DFT results

crystal  case  theory  remark  min. Ta-Cl bond distance [Å]  longest Ta–Cl bond length [Å]  closest Ta–N contact distance to the surface [Å]  length of the longest bond from tantalum to surface nitrogen [Å]  height above the topmost non-hydrogen atom of the adsorbate-free surface [Å]
clean (10-10)-oriented AlN surface  Ta atom (in Cl4Ta; bonded to 4 Cl, and to 2 N of the surface) of reacted TaCl5 (split into Cl4Ta (on Al and N) and Cl (on Al)), coverage 1.08 × 10¹⁴ cm⁻²  r²SCAN+rVV10  other products may be lower  2.33  2.64  1.86  2.07  1.6